Calculated properties

A neutral Ge vacancy in cubic GeTe (Fm-3m) (32-atom cell, Ge-rich) was studied in MACE-MPA-0 (machine-learned potential), where its E<sub>form</sub> equals 0.2 eV.

A neutral Sn interstitial in HfZrSnS6 (P3m1) (36-atom cell, from the pure elements) was studied in PET-MAD-S 1.6+D3(BJ) (machine-learned potential), where its E<sub>form</sub> equals 0.5 eV.

Y<sub>2</sub>SiGeO<sub>7</sub> (Cm) was studied in MACE-MPA-0 (machine-learned potential), where its formation energy from the elements equals -3.1 eV atom⁻¹.

Within DFT (PBEsol), the ordered CsIn0.5Al0.5Br2Cl(100) surface (No. 139) (15.8 Å slab) (remark: doubtful: the cells may differ in a second way, such as a distortion that only some of them made, so their differences needn't come from the stated change) is found to have an electron affinity of 2.5 eV.

Within DFT (PBE), Cs<sub>2</sub>ZrPAs (Immm) is found to have a unit-cell parameter a of 5.174 Å, a b lattice parameter of 5.330 Å, a unit-cell edge length c of 15.00 Å, a D<sub>calc</sub> of 3.715 g/cm3, an average nearest-neighbor distance of 2.982 Å and a shortest interatomic distance of 2.587 Å.

The (010) surface plane of TaVO<sub>5</sub> (P2<sub>1</sub>/m) (3.7 Å film) was studied in hybrid DFT (HSE06), where its electron affinity equals 4.6 eV.

Nb substituting for W in a sheet of WTe2 (1 in 12) was studied in DFT (LDA), where its E<sub>vac</sub> − E<sub>F</sub> equals 5.1 eV.

Within DFT (r2SCAN), neutral interstitial N in Mo<sub>3</sub>Ag (P2/m) (24-atom cell) is found to have a maximum change in position of a host atom of 0.205 Å.